| compound | space group | case | method | result |
|---|---|---|---|---|
| Y3Fe2B2N3 | I4/mmm | neutral B vacancy, 50-atom cell | r2SCAN meta-GGA | density of states within about 0.4 eV of the Fermi level 0.241 states/eV per atom; spin polarisation near the Fermi level 0.26 %; net spin moment of the cell 17.41 μB; largest spin moment on one atom 2.259 μB |
| CoIr3 | Pmmm, orthorhombic | substitutional Ru on the Co site, 25% Ru doping | optB86b-vdW | density of states within about 0.4 eV of the Fermi level 1.099 states/eV per atom; spin polarisation near the Fermi level -2.39 %; net spin moment of the cell 2.205 μB; largest spin moment on one atom 1.068 μB |
| CrMn2C | Cmcm | neutral O interstitial, 24-atom cell | vdW-DF-C09 | density of states within about 0.4 eV of the Fermi level 0.907 states/eV per atom |
| MoNb2N3 | P-6m2, hexagonal | neutral Mo vacancy, 48-atom supercell | TM | density of states within about 0.4 eV of the Fermi level 0.334 states/eV per atom |
| famatinite-type Cu3AsSe4 | - | substitutional Pd on the As site, substitution level 1/4 | optB88-vdW | density of states within about 0.4 eV of the Fermi level 0.464 states/eV per atom |
| Ca2TiRh4As3 | P-4m2 | Pb substituting for As (4-fold site), 1 in 9 | HSEsol | density of states within about 0.4 eV of the Fermi level 0.434 states/eV per atom |
| PtSnTaS6 | - | neutral S vacancy (next to 1 Ta) in a sheet, 27-atom supercell | HSE06 hybrid DFT | density of states within about 0.4 eV of the Fermi level 0.213 states/eV per atom |
| NiFe3Ti4 | Pmmm, orthorhombic | substitutional Zr on the Ti site (next to 8 Fe), substitution level 1/16 | DFT (PBEsol) | density of states within about 0.4 eV of the Fermi level 0.816 states/eV per atom |
| Ir3Mo | P63/mmc, hexagonal | substitutional Ni on the Ir site, substitution level 1/18 | HSE12s | density of states within about 0.4 eV of the Fermi level 0.525 states/eV per atom |
| RhNb2S6 | - | isolated sheet | r2SCAN meta-GGA | density of states within about 0.4 eV of the Fermi level 0.306 states/eV per atom |
| GaCoIrV | F-43m, cubic | substitutional Pd on the Co site, substitution level 1/8 | r2SCAN meta-GGA | density of states within about 0.4 eV of the Fermi level 0.446 states/eV per atom; spin polarisation near the Fermi level 68.54 %; net spin moment of the cell 17 μB; largest spin moment on one atom 1.682 μB |
| La8RhGe5 | I-4 | neutral Rh-on-La antisite (9-fold site), 28-atom cell | r²SCAN+SOC | density of states within about 0.4 eV of the Fermi level 0.561 states/eV per atom |